distorted cubic TaN(100) without adsorbates, surface Ta atom (bonded to 5 N, and to Si of the adsorbate; 0.6 Å below the adsorbate-free surface's top heavy atom) beside reacted SiH2Cl2 (split into ClH2Si (on Ta) and Cl (on Ta)), adsorbate coverage of 0.65 per nm² / r2SCAN ΔSCF on r2SCAN+rVV10 geometries (remark: its lab check passed, but had no case like this; the thin slab distorts; the surface is metastable, as it has a lower form; the slab is probably too thin, so it may be 0.4 eV off; its calibration, in a metal, may not carry over; other products may be lower) / Ta 4f7/2 binding energy (referenced to the Fermi level, calibrated to one measured line): 23.59 eV